Calculated properties

We ran PBEsol on r2SCAN+rVV10 geometries on an unsupported (100) thin film of I41/amd anatase TiO2 with a thickness of 8 metal-atom layers (2×1 slab, 4 NH replacing as many O per surface per 72 Å² cell) (remark: not checked against measurements; sensitive to the arrangement of H) and found that its vacuum-level difference ΔE_vac between the two sides (absolute value) is 0.00 eV.
When a slab model of the orthorhombic Pca21 ZrO2 (010) surface (free-standing, 6 cation layers) (polar axis along c, 3 H2O adsorbed on each surface per 27 Å² cell) is calculated with r2SCAN on r2SCAN+rVV10 geometries (remark: not checked against measurements; some molecules are loosely bound and turn easily; sensitive to the arrangement of H), the vacuum-level difference ΔE_vac between the two sides (absolute value) is 0.01 eV.
When a free-standing (010) film of 6 cation layers cut from monoclinic (P21/c) HfO2 (with 2 HF taken up on each face per 26 Å² cell) is calculated with PBEsol on r2SCAN+rVV10 geometries (remark: not checked against measurements; sensitive to the arrangement of H), the vacuum-level difference ΔE_vac between the two sides (absolute value) is 0.00 eV.
When a free-standing (101) film of 5 cation layers cut from tetragonal (P42/nmc) Hf0.5Zr0.5O2 (indexed on a 3.6 × 3.6 × 5.2 Å cell, Hf and Zr in alternate planes, with 4 HF taken up on each face per 45 Å² cell) is calculated with r2SCAN+rVV10 (remark: not checked against measurements; it may have no barrier to the lower form; sensitive to the arrangement of H; only metastable), the vacuum-level difference ΔE_vac between the two sides (absolute value) is 0.03 eV and the IP − IP_bare (each from the bulk valence band edge and averaged over both faces) is -0.34 eV.
We ran r2SCAN on r2SCAN+rVV10 geometries on a free-standing SnO2(101) thin film (rutile, P42/mnm, 6 cation layers) (substitutional NH on O sites, 1 per side per 27 Å² cell) (remark: not checked against measurements; sensitive to the arrangement of H) and found that its vacuum-level difference ΔE_vac between the two sides (absolute value) is 0.00 eV.
When a free-standing (001) film of 6 cation layers cut from θ (C2/m) Al2O3 (indexed on a 11.8 × 2.9 × 5.6 Å cell, 2×1 cell, with 2 HCl taken up on each face per 34 Å² cell) is calculated with LDA on r2SCAN+rVV10 geometries (remark: not checked against measurements; sensitive to the arrangement of H), the vacuum-level difference ΔE_vac between the two sides (absolute value) is 0.00 eV.